Simulation summary

Q: What does DFT-r2SCAN give for N_O-Zn_In in bixbyite In2O3 (q = +4, point group C1) (remark: the defect has a further local mode, which wasn't calculated)?
A: The mean distance from N to 2 O neighbours (for the defect's N) is 1.251 Å and the net spin moment is 0 μB.